DFT results

crystal	space group	system	theory	remark	formation enthalpy [eV]
Sn2Ge3Si3	Pm, #6	point defect Sn(Si)^× (next to 1 Ge and 3 Sn), 32-atom cell, from the pure elements	SevenNet-0 (machine-learned potential)	-	0.20
rock-salt TaC	Fm-3m	neutral C interstitial, 32-atom cell, Ta-rich	r²SCAN	-	7.13
GaAl4Sb5	R3m	neutral Ga interstitial, 40-atom cell, from the pure elements	MACE-MPA-0 (machine-learned potential)	-	1.17
WZrS3Se	P3m1, #156	point defect S(Se)^×, 24-atom cell, from the pure elements	GGA-PBE	doubtful: it includes the strain energy of another functional's geometry	-0.53
Al3Ga3P2As4	P3m1, #156	point defect V(Ga)^× (site 2 of 3), 36-atom cell, from the pure elements	GGA-PBE	doubtful: it includes the strain energy of another functional's geometry	2.79
Nb6AsP5	C2	neutral As-on-P antisite (site 2 of 3), 36-atom cell, from the pure elements	r²SCAN	doubtful: it includes the strain energy of another functional's geometry	0.64
HgCdSSe	P3m1, #156	point defect Se(i)^×, 36-atom cell, from the pure elements	GGA-PBEsol	doubtful: it includes the strain energy of another functional's geometry	1.67
Sc5InN6	C2/m	neutral N vacancy (next to 1 In and 5 Sc), 24-atom cell, from the pure elements	r²SCAN+rVV10+SOC	-	3.62
AlSc3N4	C2/m, #12	point defect V(Sc)^× (site 2 of 3), 48-atom cell, from the pure elements	r²SCAN	-	9.74
In2ScAlO4	P-3m1	neutral Al-on-Sc antisite, 32-atom cell, from the pure elements	SevenNet-l3i5 (machine-learned potential)	-	1.15
Cd3MgSe2Te2	Pm, #6	point defect Te(i)^×, 32-atom cell, from the pure elements	GGA-PBE	doubtful: it includes the strain energy of another functional's geometry	1.89
B1 zirconium mononitride	-	point defect V(Zr)^×, 54-atom cell, Zr-rich	GGA-PBE	doubtful	2.89